Simulation summary

Crystal & Symmetry & System & Functional & Proportion of lattice thermal conductivity due to interband phonon tunnelling at 600 K (Boltzmann transport, HSE06, modified mass for one element) [%] & Relative contribution of four-phonon processes to the scattering of heat-carrying modes at 600 K, from the HSE06 Boltzmann transport equation with the atomic mass of one element modified [%] & Phonon mean free path at 50% cumulative lattice thermal conductivity at 600 K (BTE, HSE06, one element's mass changed) [nm] & a-axis lattice thermal conductivity at 600 K (BTE, HSE06, atomic mass of one element modified) [W/(m·K)] & b-axis lattice thermal conductivity κ_lat at 600 K with mass substitution on one element (HSE06, phonon BTE) [W/(m·K)] & κ_lat,c (600 K, BTE, HSE06, mass substitution on one element) [W/(m·K)] \\
\hline
Mg6ZrO8 & Fm-3m & temperature: 600, mass of: Zr, mass: 47.9 & Boltzmann equation in the hybrid HSE06, with Zr's mass set to 47.9 & 23.14 & 13.8 & 11.5 & 4.30 & 4.30 & 4.30 \\